N8 Pb3 Si3 (P-6) (-1.6% (0001) biaxial strain) was studied in PET-MAD-S 1.6 (machine-learned potential), where its E(ε) − E(0) equals 4.972 meV per atom and its avg. in-plane stress (+ = tension) equals -3.775 GPa. Br2 Cl4 Se1 Tl2 (I4/mmm) (-1.5% (001) biaxial strain) was studied in DFT (PBEsol), where its E(ε) − E(0) equals 1.410 meV per atom and its avg. in-plane stress (+ = tension) equals -0.521 GPa. Within SCAN+rVV10, rhombohedral graphite (C) (R-3m) (+2.4% uniaxial strain along [1-100], other dimensions held) is found to have an E(ε) − E(0) of 16.49 meV per atom and an applied uniaxial stress (σ > 0 for tension) of 25.01 GPa. Within HSE12, Rh1 Sn2 (Cmce) (-2% [100] uniaxial strain) is found to have an E(ε) − E(0) of 4.091 meV per atom and an applied uniaxial stress (σ > 0 for tension) of -3.054 GPa. Ga2 Ge2 Te5 (P-3m1) (+1% biaxial strain in (0001), no Poisson relaxation) was studied in rev-vdW-DF2 (remark: doubtful), where its E(ε) − E(0) equals 1.533 meV per atom. H-type La2Si2O7 (+1.6% [010] uniaxial strain) was studied in MACE-MPA-0 (machine-learned potential), where its E(ε) − E(0) equals 1.483 meV per atom and its applied uniaxial stress (σ > 0 for tension) equals 2.159 GPa. Within PET-OMat-S (machine-learned potential), SnGeSe2 (R-3m) (+1% uniaxial strain along [11-20]) is found to have an E(ε) − E(0) of 0.390 meV per atom and an applied uniaxial stress (σ > 0 for tension) of 0.490 GPa. Within DFT (PBEsol), AuIn2 (Pnma) (-2% biaxial strain in the (001) plane) (remark: doubtful) is found to have an E(ε) − E(0) of 6.159 meV per atom. Within PET-OMat-S (machine-learned potential), C3 Si7 (Cm) (+2.4% biaxial strain in (001), no Poisson relaxation) is found to have an E(ε) − E(0) of 14.73 meV per atom and an avg. in-plane stress (+ = tension) of 6.910 GPa. Sr3BiO6 (R-3) (+0.5% uniaxial strain along [0001]) was studied in DFT (PBEsol), where its E(ε) − E(0) equals 0.060 meV per atom and its applied uniaxial stress (σ > 0 for tension) equals 0.440 GPa. Within SevenNet-l3i5 (machine-learned potential), Al1 Ru5 Ti4 (P4/mmm) (+1.2% [100] uniaxial strain) is found to have an E(ε) − E(0) of 1.508 meV per atom and an applied uniaxial stress (σ > 0 for tension) of 2.776 GPa. FeCo2Ga (Fm-3m) (+1.6% biaxial strain in the (001) plane) was studied in PET-OMat-S (machine-learned potential), where its E(ε) − E(0) equals 3.948 meV per atom and its avg. in-plane stress (+ = tension) equals 3.419 GPa. Ge1 Ir8 (I4/mmm) (+3% biaxial strain in (110), no Poisson relaxation) was studied in PET-OMat-S (machine-learned potential), where its E(ε) − E(0) equals 44.87 meV per atom and its avg. in-plane stress (+ = tension) equals 15.11 GPa. Within rev-vdW-DF2, SbOBr (P4/nmm) (+4.5% biaxial strain in the (001) plane) is found to have an E(ε) − E(0) of 34.69 meV per atom and an avg. in-plane stress (+ = tension) of 5.878 GPa. Within HSE06 hybrid DFT, Ca1 Fe2 Si2 (I4/mmm) (-3% strain along [001], no Poisson relaxation) (remark: doubtful) is found to have an E(ε) − E(0) of 7.297 meV per atom and an applied uniaxial stress (σ > 0 for tension) of -5.369 GPa. Within Stillinger-Weber (force field), CdZn6Se7 (R3m) (-0.75% biaxial strain in the (0001) plane) is found to have an E(ε) − E(0) of 0.985 meV per atom and an avg. in-plane stress (+ = tension) of -0.889 GPa. Within DFT-LDA, Br1 In1 (Cmcm) (-3% (010) biaxial strain) is found to have an E(ε) − E(0) of 8.526 meV per atom and an avg. in-plane stress (+ = tension) of -1.594 GPa. Au4 Ca3 Sc1 (P4/mmm) (-3% (001) biaxial strain) was studied in r2SCAN meta-GGA (remark: doubtful), where its E(ε) − E(0) equals 11.88 meV per atom. Mo1 S8 Sn2 W1 (P3m1) (-1% [1-100] uniaxial strain) was studied in r2SCAN+D3(BJ) (remark: doubtful: the cells may differ in a second way, such as a distortion that only some of them made, so their differences needn't come from the stated change), where its E(ε) − E(0) equals 0.479 meV per atom. orthorhombic CaZrO3 (Pnma) (+1.6% [010] uniaxial strain) was studied in rigid-ion Morse (force field), where its E(ε) − E(0) equals 3.147 meV per atom and its applied uniaxial stress (σ > 0 for tension) equals 4.803 GPa. Within SevenNet-0 (machine-learned potential), Ir6 Ta1 W1 (P-6m2) (+2% (0001) biaxial strain) is found to have an E(ε) − E(0) of 14.44 meV per atom and an avg. in-plane stress (+ = tension) of 7.445 GPa. Nb7 Sn1 (I4/mmm) (-1.2% (110) biaxial strain) was studied in MACE-MPA-0 (machine-learned potential), where its E(ε) − E(0) equals 3.768 meV per atom and its avg. in-plane stress (+ = tension) equals -2.733 GPa. Within PET-OMat-S+D3(BJ) (machine-learned potential), ZrTeSe4 (C2/m) (+3% biaxial strain in the (100) plane) is found to have an E(ε) − E(0) of 14.60 meV per atom and an avg. in-plane stress (+ = tension) of 2.910 GPa. Within SevenNet-0 (machine-learned potential), Co1 Si2 Zr2 (C2/m) (+1.5% [001] uniaxial strain) is found to have an E(ε) − E(0) of 1.519 meV per atom and an applied uniaxial stress (σ > 0 for tension) of 1.997 GPa.